## SnF4(001), ligand transfer F* + Ga(CH3)3 → CH3* + GaF(CH3)2, which hands CH3 to a top Sn atom (originally bonded to 6 F), 1.65 nm² cell
HSE06-D3(BJ)//r²SCAN+rVV10 results
remark: r2SCAN+rVV10 missed its lab check on barriers; its electronic state is in doubt
activation barrier (from the adsorbed state): 0.47 eV

## orthorhombic titanium disilicide (TiSi2) (Fddd, orthorhombic), Co diffusion by exchange with a vacancy, Co substituting for Si with an Si vacancy as the initial state, lowest-energy solute-vacancy complex placing Co on an Ti site, a < b < c setting
PBEsol on r²SCAN geometries results
remark: not checked against measurements; an upper bound; activation energies built on it missed their lab check
migration barrier (along [1-10]): 1.20 eV
upper bound on the migration barrier (in all three dimensions): 1.31 eV
top of the highest hop in which the guest moves (above the lowest guest-vacancy pair): 1.00 eV

## regular O atom (as a self-trapping site) near the interface of amorphous HfO2 on amorphous SiO2, 0.6 Å from interface 2 in a-HfO2, coordinated by 1 Hf and 1 Si
r²SCAN results
remark: one site in one model; shallow levels aren't counted
stable charge across the gap of amorphous HfO2: 0.00 e

## bilayer of α-In2Se3-type In2S3 (fourfold side up) on α-In2Se3-type In2S3 (fourfold side down) midway between AbBcA BaCcB and AbBcA CbAaC stacking, with +2% biaxial strain applied, stacking notation starts at the bottom, capitals mark anions
rev-vdW-DF2 results
remark: not checked against measurements
energy relative to AbBcA BaCcB stacking: 25.99 meV per unit cell
interlayer spacing between the facing atomic planes: 2.999 Å